crystal  system  functional  remark  result
gaseous Cu(allyl)2  name: bis(allyl)copper  G0W0@ωB97X-D3(BJ)//ωB97X-D3(BJ)  not checked against measurements  binding energy of occupied level 13 counted down from the HOMO, degenerate levels counted once 13.0 eV; binding energy of occupied level 14 counted down from the HOMO, degenerate levels counted once 13.2 eV; binding energy of occupied level 15 counted down from the HOMO, degenerate levels counted once 13.2 eV; binding energy of occupied level 16 counted down from the HOMO, degenerate levels counted once 13.3 eV; binding energy of occupied level 17 counted down from the HOMO, degenerate levels counted once 13.4 eV; binding energy of occupied level 18 counted down from the HOMO, degenerate levels counted once 14.7 eV
gaseous MnH(CO)  name: carbonylhydridomanganese  G0W0@ωB97X-D3(BJ)//ωB97X-D3(BJ)  not checked against measurements  binding energy of occupied level 13 counted down from the HOMO, degenerate levels counted once 34.5 eV
gaseous SiCl3(NEtMe)  name: trichloro(ethylmethylamino)silane  G0W0@ωB97X-D3(BJ)//ωB97X-D3(BJ)  -  binding energy of occupied level 13 counted down from the HOMO, degenerate levels counted once 16.5 eV; binding energy of occupied level 14 counted down from the HOMO, degenerate levels counted once 17.8 eV
gaseous Ru(cod)(CO)3  name: tricarbonyl(1,5-cyclooctadiene)ruthenium  G0W0@ωB97X-D3(BJ)//ωB97X-D3(BJ)  not checked against measurements  binding energy of occupied level 13 counted down from the HOMO, degenerate levels counted once 14.5 eV; binding energy of occupied level 14 counted down from the HOMO, degenerate levels counted once 14.9 eV; binding energy of occupied level 15 counted down from the HOMO, degenerate levels counted once 14.9 eV; binding energy of occupied level 16 counted down from the HOMO, degenerate levels counted once 15.2 eV; binding energy of occupied level 17 counted down from the HOMO, degenerate levels counted once 15.3 eV; binding energy of occupied level 18 counted down from the HOMO, degenerate levels counted once 15.7 eV
gaseous PtF5  name: platinum pentafluoride  G0W0@ωB97X-D3(BJ)//ωB97X-D3(BJ)  not checked against measurements  binding energy of occupied level 13 counted down from the HOMO, degenerate levels counted once 19.4 eV; binding energy of occupied level 14 counted down from the HOMO, degenerate levels counted once 19.5 eV; binding energy of occupied level 15 counted down from the HOMO, degenerate levels counted once 19.8 eV; binding energy of occupied level 16 counted down from the HOMO, degenerate levels counted once 36.9 eV; binding energy of occupied level 17 counted down from the HOMO, degenerate levels counted once 37.8 eV
gaseous Si(CH2tBu)(OMe)3  name: trimethoxy(neopentyl)silane  G0W0@ωB97X-D3(BJ)//ωB97X-D3(BJ)  -  binding energy of occupied level 13 counted down from the HOMO, degenerate levels counted once 15.8 eV; binding energy of occupied level 14 counted down from the HOMO, degenerate levels counted once 16.5 eV; binding energy of occupied level 15 counted down from the HOMO, degenerate levels counted once 17.5 eV; binding energy of occupied level 16 counted down from the HOMO, degenerate levels counted once 18.1 eV
gaseous OtBu  name: tert-butoxyl radical  G0W0@ωB97X-D3(BJ)//ωB97X-D3(BJ)  not checked against measurements  binding energy of occupied level 13 counted down from the HOMO, degenerate levels counted once 15.9 eV; binding energy of occupied level 14 counted down from the HOMO, degenerate levels counted once 16.1 eV; binding energy of occupied level 15 counted down from the HOMO, degenerate levels counted once 18.4 eV; binding energy of occupied level 16 counted down from the HOMO, degenerate levels counted once 22.8 eV; binding energy of occupied level 17 counted down from the HOMO, degenerate levels counted once 24.9 eV; binding energy of occupied level 18 counted down from the HOMO, degenerate levels counted once 30.2 eV
gaseous AlH(nBu)  name: butylhydridoaluminium  G0W0@ωB97X-D3(BJ)//ωB97X-D3(BJ)  not checked against measurements  binding energy of occupied level 13 counted down from the HOMO, degenerate levels counted once 19.0 eV; binding energy of occupied level 14 counted down from the HOMO, degenerate levels counted once 21.0 eV; binding energy of occupied level 15 counted down from the HOMO, degenerate levels counted once 23.2 eV; binding energy of occupied level 16 counted down from the HOMO, degenerate levels counted once 25.4 eV